Calculated properties

[PET-OMat-S (machine-learned potential)] Al2 Cu1 Ir2 Ni1 Ti2 in P-4m2, neutral antisite Ti on the Cu sublattice, vs. pure elements, 32 atoms/cell: formation energy = -0.34 eV
[r2SCAN] Hf5 Se4 in I4/m, neutral Hf vacancy defect (12-fold site), 27-atom simulation cell: mean outward shift of the defect site's first shell of neighbours = -0.059 Å, largest shift of a host atom = 0.099 Å
[HSE06] Ba3 Ca1 Ni1 in R-3m: density of states within about 0.4 eV of the Fermi level = 0.692 states/eV per atom
[r2SCAN+SOC] La5 P4 S1 (001) surface in I4/mmm, 14.9 Å thick layer: work function = 3.17 eV